At the r2SCAN+U level, CoVAsO$_{6}$ (P-31c, No. 163) shows an elastic stiffness C11 of 336 GPa, an elastic stiffness C12 of 174 GPa, an elastic stiffness C13 of 78.4 GPa, an elastic stiffness C33 of 194 GPa, an elastic stiffness C44 of 53.9 GPa and an elastic stiffness C15 of 1.9 GPa.

According to r2SCAN, ScAl$_{3}$ (P6$_{3}$/mmc, No. 194) has an elastic stiffness C11 of 136 GPa, an elastic stiffness C12 of 48.8 GPa, an elastic stiffness C13 of 71.4 GPa, an elastic stiffness C33 of 150 GPa and an elastic stiffness C44 of 81.4 GPa.

At the r2SCAN level, Ba4Zn3Ga5 (P-6m2) shows an elastic stiffness C11 of 68.4 GPa, an elastic stiffness C12 of 31.8 GPa, an elastic stiffness C13 of 20.5 GPa, an elastic stiffness C33 of 64.9 GPa and an elastic stiffness C44 of 18.5 GPa.

At the r2SCAN level, VMn2B4 (Immm) shows an elastic stiffness C44 of 217 GPa, an elastic stiffness C55 of 234 GPa and an elastic stiffness C66 of 233 GPa.

At the r2SCAN level, ZnB2O4 (C2/c, No. 15) shows an elastic stiffness C11 of 328 GPa, an elastic stiffness C12 of 104 GPa, an elastic stiffness C13 of 98.6 GPa, an elastic stiffness C22 of 171 GPa, an elastic stiffness C23 of 110 GPa and an elastic stiffness C33 of 408 GPa.

At the r2SCAN+rVV10 level, C$_{14}$H$_{20}$N$_{6}$O$_{8}$S$_{2}$Zn (P-1, No. 2) shows an elastic stiffness C24 of -14.8 GPa, an elastic stiffness C25 of 0.4 GPa, an elastic stiffness C26 of 2.1 GPa, an elastic stiffness C34 of -19.3 GPa, an elastic stiffness C35 of -3.9 GPa and an elastic stiffness C36 of 1.3 GPa.

According to r2SCAN+rVV10, Cu2U3O8(CO3)2(OH)2·4H2O (P-1) has an elastic stiffness C24 of 9.7 GPa, an elastic stiffness C25 of 8.2 GPa, an elastic stiffness C26 of 10.0 GPa, an elastic stiffness C34 of 14.8 GPa, an elastic stiffness C35 of 9.1 GPa and an elastic stiffness C36 of 7.3 GPa.

At the r2SCAN level, MgV$_{4}$GaC$_{2}$ (P-6m2, No. 187) shows an elastic stiffness C11 of 313 GPa, an elastic stiffness C12 of 64.9 GPa, an elastic stiffness C13 of 80.2 GPa, an elastic stiffness C33 of 267 GPa and an elastic stiffness C44 of 96.9 GPa.